Simulation summary

wurtzite-phase ZnO (0001) layer between two grounded W-terminated WN (0001) contacts, 8 cation planes thick, NiAs-type WN strained to fit the film, single domain by r2SCAN+rVV10 (remark: not checked against measurements; an interface reacted; carriers spilled into the film in r2SCAN+rVV10, so barriers and fields reflect a pinned band edge, not the interface) => out-of-plane polarisation at the film centre normalised to the bulk value 95 %